Simulation summary

r2SCAN+rVV10 run on (001)-oriented polar orthorhombic Hf0.5Zr0.5O2 (space group Pca2_1) between short-circuited titanium-terminated TiN(111) electrodes, 8 cation planes thick, ordered alloy, rock-salt TiN strained to fit the film, abrupt single-domain model, polarization counted from cubic fluorite, polarized from bottom to top, with one O vacancy in the outermost layer at the bottom interface, one per 79 Å², neutral cell, planes counted from the interface that the polarization points away from (remark: not checked against measurements; the film became distorted at an interface) finished: defect-induced band-edge shift in cation plane 1 (referenced to EF) = 0.08 eV, defect-induced band-edge shift in cation plane 2 (referenced to EF) = 0.01 eV, defect-induced band-edge shift in cation plane 3 (referenced to EF) = 0.01 eV, defect-induced band-edge shift in cation plane 4 (referenced to EF) = 0.01 eV, defect-induced band-edge shift in cation plane 5 (referenced to EF) = 0.00 eV, defect-induced band-edge shift in cation plane 6 (referenced to EF) = -0.01 eV
r2SCAN+rVV10 run on W(110)/w-AlN(0001)/W(110) capacitor in short circuit, 8 cation planes thick, bcc W strained to fit the film, abrupt single-domain model, polarized from bottom to top, with one N moved from the film's outermost layer into the electrode at the bottom interface, one per 42 Å², neutral cell, planes counted from the interface that the polarization points away from (remark: not checked against measurements) finished: defect-induced band-edge shift in cation plane 1 (referenced to EF) = -0.16 eV, defect-induced band-edge shift in cation plane 2 (referenced to EF) = 0.01 eV, defect-induced band-edge shift in cation plane 3 (referenced to EF) = 0.03 eV, defect-induced band-edge shift in cation plane 4 (referenced to EF) = 0.02 eV, defect-induced band-edge shift in cation plane 5 (referenced to EF) = 0.02 eV, defect-induced band-edge shift in cation plane 6 (referenced to EF) = 0.01 eV